With r²SCAN+D3(BJ), we obtain for rhombohedral AsCl₃ (R3̄) (at p = 6 GPa) a calculated band gap of 3.44 eV.
Calculations on tetragonal lead cadmium selenide Pb₃CdSe₄ (I4/mmm) (at p = 6 GPa) with r2SCAN yield a calculated band gap of 0.00 eV.